Computed values

PBEsol ΔSCF on r2SCAN+rVV10 geometries run on OH-terminated 4H-SiC(0001) (one OH per surface Si atom), O atom (bonded to O and Si of the surface) of reacted atomic O (turned into HO2 (with OH from the slab, on Si)), adsorbed at a surface density of 1.02 × 10¹⁴ per cm² (remark: an idealized termination; other products may be lower; less sure, as electrons probably drifted into a level that the hole pulls down) finished: O 1s binding energy (referenced to the vacuum level of the adsorbate-free surface, calibrated to one measured line) = 537.56 eV
PBEsol ΔSCF on r2SCAN+rVV10 geometries run on pristine W(110), O atom (in C5O5W; bonded to C, and to W of the surface) of the adsorbed product of the step W(CO)6 → W(CO)5* + CO*, adsorbed at a surface density of 0.88 × 10¹⁴ per cm² (remark: its lab check passed, but had no case like this; the product may have lower forms) finished: O 1s binding energy (referenced to the Fermi level, calibrated to one measured line) = 530.96 eV
r2SCAN ΔSCF on r2SCAN+rVV10 geometries run on am-InGaZnO4 with a surface OH concentration of 6.9 per nm², surface O atom (bonded to H and In, and to Mg of the adsorbate; 0.1 Å above the adsorbate-free surface's top heavy atom) beside the adsorbed product of the step O-Mg(C5H5)* + H2O → O-Mg(OH)* + CpH (earlier: MgCp2 binds at O-H and loses Cp as CpH), adsorbed at a surface density of 0.86 × 10¹⁴ per cm² (remark: its lab check passed, but had no case like this; one small patch, and a learned potential made the glass; the surface is metastable, as it has a lower form; the product may have lower forms) finished: O 1s binding energy (referenced to the vacuum level of the adsorbate-free surface, calibrated to one measured line) = 536.22 eV, O 1s chemical shift referenced to the substrate's own O 1s line = 1.67 eV, initial-state component of the O 1s binding energy shift with respect to the substrate line = 0.11 eV, relaxation contribution to the O 1s chemical shift with respect to the substrate peak = 1.56 eV
r2SCAN ΔSCF on r2SCAN+rVV10 geometries run on hydroxylated (-111) surface of monoclinic HfO2 with 2.3 terminal and 2.3 bridging OH groups per nm², surface O atom (bonded to H and Hf, and to Al of the adsorbate; 0.1 Å above the adsorbate-free surface's top heavy atom) beside the adsorbed product of the step O-H* + AlEt3 → O-AlEt2* + C2H6, adsorbed at a surface density of 0.76 × 10¹⁴ per cm² (remark: its lab check passed, but had no case like this; the product may have lower forms) finished: O 1s binding energy (referenced to the vacuum level of the adsorbate-free surface, calibrated to one measured line) = 537.10 eV, O 1s chemical shift referenced to the substrate's own O 1s line = 1.90 eV, initial-state component of the O 1s binding energy shift with respect to the substrate line = 0.63 eV, relaxation contribution to the O 1s chemical shift with respect to the substrate peak = 1.27 eV
r2SCAN ΔSCF on r2SCAN+rVV10 geometries run on α-Al2O3(1-102) after hydroxylation, with 4.1 OH/nm² in terminal and 4.1 OH/nm² in bridging positions, surface O atom (bonded to 3 Al, and to Hf of the adsorbate; 1.3 Å below the adsorbate-free surface's top heavy atom) beside the adsorbed product of the step O-H* + HfCl4 → O-HfCl3* + HCl, adsorbed at a surface density of 0.82 × 10¹⁴ per cm² (remark: its lab check passed, but had no case like this; the product may have lower forms) finished: O 1s binding energy (referenced to the vacuum level of the adsorbate-free surface, calibrated to one measured line) = 535.97 eV, O 1s chemical shift referenced to the substrate's own O 1s line = 0.15 eV, initial-state component of the O 1s binding energy shift with respect to the substrate line = 0.33 eV, relaxation contribution to the O 1s chemical shift with respect to the substrate peak = -0.18 eV
PBEsol ΔSCF on r2SCAN geometries run on Ti3AlC(001)/a-HfO2/Ti3AlC(001) stack, O atom (bonded to 2 Hf at 2.00 to 2.05 Å and 1 Ti at 2.02 Å; 2.0 Å into the amorphous HfO2 from the electrode's outer plane) in a stack (remark: atoms' shifts narrowly missed their lab check; one small model of the interface; the stack's own moments are left out; the oxide's binding energies are probably too high) finished: O 1s binding energy relative to the Fermi level, calibrated to one measured line = 530.95 eV
r2SCAN ΔSCF on r2SCAN+rVV10 geometries run on pristine MgO (100) facet, O atom (bonded to H and C, and to Mg of the surface; donating an H bond to O) of intact adsorbed MeOH, adsorbed at a surface density of 0.71 × 10¹⁴ per cm² finished: O 1s binding energy (referenced to the vacuum level of the adsorbate-free surface, calibrated to one measured line) = 537.47 eV, O 1s chemical shift referenced to the substrate's own O 1s line = 3.60 eV, initial-state component of the O 1s binding energy shift with respect to the substrate line = 2.52 eV, relaxation contribution to the O 1s chemical shift with respect to the substrate peak = 1.08 eV
r2SCAN ΔSCF on r2SCAN+rVV10 geometries run on gaseous dichlorodioxomolybdenum (MoO2Cl2), O atom (bonded to Mo; one of 2 alike), gas phase, single molecule (remark: its lab check passed, but lacked some of these elements) finished: O 1s core-electron binding energy (CEBE) relative to vacuum after calibration to a single measured line = 538.39 eV, XPS chemical shift of O 1s vs. O bonded to 2 H in H2O(g) = -1.51 eV, O 1s XPS shift due to initial-state effects, relative to O with 2 bonded H neighbors in H2O vapor = 1.63 eV, screening contribution to the O 1s binding energy shift with respect to O bound to 2 H atoms in gaseous H2O = -3.14 eV
LAK ΔSCF on r2SCAN geometries run on (010)-oriented monoclinic HfO2 between two (001)-oriented TiN electrodes, O atom (bonded to 1 Hf at 1.94 Å, 1 Ti at 2.00 Å and 1 Y at 2.10 Å; bonded to the added Y; 1.9 Å into the monoclinic HfO2(010) from the electrode's outer plane) at Y on Hf's site (2.8 Å into the monoclinic HfO2(010) from the electrode's outer plane) in a stack (remark: atoms' shifts narrowly missed their lab check; one small model of the interface; the stack has a lower, rebuilt form; the oxide's binding energies are probably too high) finished: O 1s binding energy relative to the Fermi level, calibrated to one measured line = 530.47 eV
r2SCAN ΔSCF on r2SCAN+rVV10 geometries run on dehydrated a-SiO2 (strained, exposed Si sites, 1.4 free OH nm⁻²), surface O atom (bonded to Si, and to Mg of the adsorbate; 0.8 Å below the adsorbate-free surface's top heavy atom) beside reacted MgCp2 (split into C5H5Mg (on O) and C5H5 (on Si)), adsorbed at a surface density of 0.69 × 10¹⁴ per cm² (remark: its lab check passed, but had no case like this; one small patch, and a learned potential made the glass; the surface is metastable, as it has a lower form; other products may be lower) finished: O 1s binding energy (referenced to the vacuum level of the adsorbate-free surface, calibrated to one measured line) = 536.22 eV, O 1s chemical shift referenced to the substrate's own O 1s line = -1.95 eV, initial-state component of the O 1s binding energy shift with respect to the substrate line = -1.67 eV, relaxation contribution to the O 1s chemical shift with respect to the substrate peak = -0.28 eV
PBEsol ΔSCF on r2SCAN+rVV10 geometries run on O-precovered Ru(0001) (0.25 ML, hcp sites, 2×2), O atom (bonded to H and C; donating an H bond to O) of intact adsorbed HCOOH, adsorbed at a surface density of 0.99 × 10¹⁴ per cm² finished: O 1s binding energy (referenced to the Fermi level, calibrated to one measured line) = 533.18 eV
RPBE ΔSCF on r2SCAN+rVV10 geometries run on pristine RuAl (110) facet, O atom (in C5MoO5; bonded to C and Mo) of reacted Mo(CO)6 (split into C5MoO5 (on Al and Ru) and CO (on Al and Ru)), adsorbed at a surface density of 1.00 × 10¹⁴ per cm² (remark: its lab check passed, but had no case like this; other products may be lower) finished: O 1s binding energy (referenced to the Fermi level, calibrated to one measured line) = 531.01 eV
r2SCAN ΔSCF on r2SCAN+rVV10 geometries run on Si(100)-(2×1), with one OH and one H on each dimer, and every OH on the same side of the row, surface O atom (bonded to H and Si, and to Ta of the adsorbate; donating an H bond to O; 0.1 Å below the adsorbate-free surface's top heavy atom) beside intact adsorbed TaCl5, coverage 0.85 per nm² (remark: its lab check passed, but had no case like this) finished: O 1s binding energy (referenced to the vacuum level of the adsorbate-free surface, calibrated to one measured line) = 537.26 eV
r2SCAN ΔSCF on r2SCAN+rVV10 geometries run on pristine Mo(110), O atom (bonded to C and Hf) of intact adsorbed Hf(OMe)4, adsorbed at a surface density of 0.89 × 10¹⁴ per cm² (remark: its lab check passed, but had no case like this; the hole is probably overscreened in this small cell) finished: O 1s binding energy (referenced to the Fermi level, calibrated to one measured line) = 531.55 eV
LAK ΔSCF on r2SCAN geometries run on monoclinic HfO2(010) between Pt(111) electrodes, mean line of the regular O atoms 3 to 5.5 Å from the metal in the monoclinic HfO2(010) in a stack (remark: one small model of the interface; the oxide's binding energies are probably too high) finished: O 1s binding energy relative to the Fermi level, calibrated to one measured line = 530.18 eV
r2SCAN ΔSCF on r2SCAN+rVV10 geometries run on bare Rh(111), O atom (in CO; bonded to C) of reacted Co(CO)3(NO) (split into C2CoNO3 (on Rh) and CO (on Rh)), coverage 1.01 per nm² (remark: its lab check passed, but had no case like this; other products may be lower) finished: O 1s binding energy (referenced to the Fermi level, calibrated to one measured line) = 530.32 eV
HSE06 ΔSCF run on Si4O5N2 on Si(001), mean line of the regular O atoms inside the amorphous Si4O5N2 in a stack (remark: one small model of the interface) finished: binding energy of the oxygen 1s core level with respect to the top of the silicon valence band, calibrated on one measured line = 532.01 eV
PBEsol ΔSCF on r2SCAN+rVV10 geometries run on pristine TiN (100) facet, O atom (bonded to C, and to Ti of the surface) of intact adsorbed HCOOH, adsorbed at a surface density of 0.86 × 10¹⁴ per cm² (remark: its lab check passed, but had no case like this; at best metastable, as a reacted form is lower) finished: O 1s binding energy (referenced to the Fermi level, calibrated to one measured line) = 532.59 eV
r2SCAN ΔSCF on HSE06 geometries run on non-crystalline Al2O3 layer over a non-crystalline In3GaZn2O8 underlayer, mean line of the regular O atoms inside the amorphous In3GaZn2O8 in a stack (remark: one small model of the interface) finished: O 1s core level to amorphous In3GaZn2O8 VBM energy separation (calibrated to one measured peak) = 528.61 eV
PBEsol ΔSCF on r2SCAN+rVV10 geometries run on bare monoclinic ZrO2(-111), surface O atom (bonded to 2 Zr, and to Si of the adsorbate; 0.2 Å above the adsorbate-free surface's top heavy atom) beside reacted SiMe3(NHSiMe3) (split into C3H9Si (on O) and C3H10NSi (on Zr)), coverage 0.75 per nm² (remark: its lab check passed, but had no case like this; other products may be lower) finished: O 1s binding energy (referenced to the vacuum level of the adsorbate-free surface, calibrated to one measured line) = 535.92 eV, O 1s chemical shift referenced to the substrate's own O 1s line = 0.58 eV
PBEsol ΔSCF on r2SCAN+rVV10 geometries run on bare Cu(111), O atom (in O3Ru; bonded to Ru, and to 3 Cu of the surface; one of 2 alike) of the adsorbed product of the step RuO4 → RuO3* + O*, coverage 1.14 per nm² (remark: its lab check passed, but had no case like this; the product may have lower forms) finished: O 1s binding energy (referenced to the Fermi level, calibrated to one measured line) = 530.12 eV
HSE06 ΔSCF on r2SCAN+rVV10 geometries run on pristine β-Si3N4(0001), O atom (bonded to O, and to Si of the surface) of intact adsorbed O2, adsorbed at a surface density of 0.67 × 10¹⁴ per cm² (remark: its lab check passed, but had no case like this; the surface is metastable, as it has a lower form; at best metastable, as a reacted form is lower; less sure, as electrons probably drifted into a level that the hole pulls down) finished: O 1s binding energy (referenced to the vacuum level of the adsorbate-free surface, calibrated to one measured line) = 537.30 eV
PBEsol ΔSCF on r2SCAN+rVV10 geometries run on bare (010) surface of NiSi (space group Pnma, b < a and b < c), O atom (bonded to Si and 2 Ni of the surface) of reacted O3 (split into O (on Si) and 2 × O (on Ni and Si)), adsorbed at a surface density of 0.89 × 10¹⁴ per cm² (remark: its lab check passed, but had no case like this; the thin slab distorts; the surface is metastable, as it has a lower form; other products may be lower) finished: O 1s binding energy (referenced to the Fermi level, calibrated to one measured line) = 530.52 eV
r2SCAN ΔSCF on r2SCAN+rVV10 geometries run on Ir(111)-(2×2) with 0.25 ML of O in fcc sites, O atom (bonded to H, and to Ir of the surface) of intact adsorbed OH, adsorbed at a surface density of 0.98 × 10¹⁴ per cm² finished: O 1s binding energy (referenced to the Fermi level, calibrated to one measured line) = 529.43 eV